Computed values

Compound & Space group & Case & Method & Remark & Result \\
\hline
TiAuInGa & Pmmm & - & HISS & - & theoretical bandgap 0.00 eV \\
Mn$_{2}$CoAl & F$\bar{4}$3m & -0.5% uniaxial strain along [001] & GGA-PBEsol & doubtful & theoretical bandgap 0.00 eV \\
ordered Ti$_{0.5}$Zr$_{0.5}$ & I4/mmm & - & HISS & - & density of states within about 0.2 eV of the Fermi energy 1.219 states/eV per atom \\
TlCoCl$_{3}$ & P6$_{3}$/mmc & -2.4% biaxial strain in the (10-10) plane & LDA+U & - & largest local magnetic moment (spin contribution) 2.529 μB \\
YLuPSbO8 & I-4m2 & - & HSE06 & - & theoretical lowest direct band-gap energy E$_{dir}$ 4.779 eV \\
ZnLa2SiO6 & R-3 & - & GGA-PBEsol & - & theoretical bandgap 4.16 eV \\
CoCuAl$_{2}$ & P4/mmm & on the lattice of TiCuAl2 & GGA-PBEsol & - & intraband plasma frequency ω$_{p}$ (E ∥ c) 6.369 eV; ⟨ρλ⟩ (orientational average) 9.448 10⁻¹⁶ Ω m²; out-of-plane (c-axis) ρλ product 7.331 10⁻¹⁶ Ω m² \\
Rh$_{2}$Sn$_{3}$Pb & Fmm2 & at 12 GPa & r2SCAN-L & - & cell volume per atom 18.9 Å3/atom \\